Calculated properties

Crystal	System	Functional	Remark	Result
amorphous InGaZnO_x (In/Ga/Zn molar ratio 2/3/1)	O atom (bonded to 2 In and 1 Ga; 3.25 Å from the defect) at an O vacancy (charge 0; the missing O was bonded to 2 In and 2 Ga; nearest metals Ga at 1.6 Å, In at 2.0 Å, In at 2.2 Å, Ga at 2.2 Å and Zn at 3.5 Å)	r²SCAN	not checked against measurements; a learned potential made the glass; with the core hole its sign may differ	initial-state O 1s core-level shift (CLS) from the mean O binding energy in the defect-free film 0.36 eV; change in the atom's initial-state O 1s binding energy on introducing the defect 0.06 eV
4H-silicon carbide	point defect Re_{Si}, 4H polytype, charge 0, spin 1/2, on the hexagonal site of Si, about Cs symmetry, nucleus: Si with 4 C at 1.86 to 1.89 Å, 3.11 Å from the atom with the most spin	HSE06	a mean over unlike nuclei or directions	net unpaired spin inside the atomic Voronoi polyhedron 0.016 electrons; s-projected spin magnetization within the atom's PAW sphere 0.002 electrons; p-orbital spin population in the atom's PAW sphere 0.008 electrons; atomic d spin population ρd (PAW sphere) 0.002 electrons